{"compound": "ErS2", "space_group": "P4/nmm", "method": "r²SCAN", "remark": "4f levels left out", "computed energy gap [eV]": 0.00}
{"compound": "UNi2H6", "space_group": "P6/mmm, #191", "method": "r²SCAN", "volume [Å^3/atom]": 7.8}
{"compound": "Cs3LuAl2O6", "space_group": "Fdd2, #43", "method": "HSE06", "volume [Å^3/atom]": 18.8}
{"compound": "CsLa2CuSe6", "space_group": "C2/c, #15", "method": "r2SCAN+rVV10", "calculated density [g/cm3]": 5.33, "decomposition energy ΔE_d (compound minus competing phases) [meV/atom]": 17, "cohesion energy [eV/atom]": 4.46}
{"compound": "orthorhombic YFeO3", "space_group": "Pnma", "method": "r2SCAN+rVV10", "maximum local moment m_max [Bohr magnetons]": 3.79, "magnetic polarization J [T]": 0.00, "energy of the lowest non-ferromagnetic order relative to the ferromagnetic state [meV per magnetic atom]": -286, "observed": "saturation magnetisation 0.0106 T (orthoferrite, weak net moment of canted antiferromagnet)"}
{"compound": "cadmium telluride", "space_group": "P-3m1, #164", "method": "PBE", "calculated density [g/cm3]": 5.32, "decomposition energy ΔE_d (compound minus competing phases) [meV/atom]": 87, "cohesion energy [eV/atom]": 1.96, "observed": "CdTe (F-43m): cohesive energy 2.06 eV per atom (heats of formation); CdTe (zincblende, F-43m): density 5.87 g/cm³"}
{"compound": "Ti2CN", "space_group": "R-3m, #166", "method": "PBE", "formation enthalpy [eV/atom]": -1.31}
{"compound": "Li2MnH4", "space_group": "Pbam, #55", "method": "r²SCAN", "volume [Å^3/atom]": 8.6}
{"compound": "Cs4Rb3Fe2F11", "space_group": "I4/mmm", "method": "r2SCAN+U", "formation enthalpy [eV/atom]": -2.84}
{"compound": "MgPtO3", "space_group": "P6322, #182", "method": "HSE06", "net magnetic moment μ [Bohr magnetons per atom]": 0.00}
{"compound": "silver(I) fluoride", "space_group": "R-3m, #166", "method": "HSE06", "computed energy gap [eV]": 1.24, "observed": "AgF (Fm-3m): band gap 2.8 eV"}
{"compound": "Cu2MnO4", "space_group": "Imma, #74", "method": "r²SCAN", "calculated density [g/cm3]": 5.83, "decomposition energy ΔE_d (compound minus competing phases) [meV/atom]": 26, "cohesion energy [eV/atom]": 4.47, "N(E_F) [per eV per atom]": 0.18}
{"compound": "Sc2CoNi3Si4", "space_group": "P-4m2, #115", "method": "r²SCAN", "formation enthalpy [eV/atom]": -0.79}
{"compound": "Ca3InSb3", "space_group": "Pnma, #62", "method": "r²SCAN", "net magnetic moment μ [Bohr magnetons per atom]": 0.00}
{"compound": "Tl2AuNbO4", "space_group": "Amm2, #38", "method": "r2SCAN+rVV10", "net magnetic moment μ [Bohr magnetons per atom]": 0.00}
{"compound": "Li2BeO2", "space_group": "Amm2, #38", "method": "r2SCAN+rVV10", "net magnetic moment μ [Bohr magnetons per atom]": 0.00}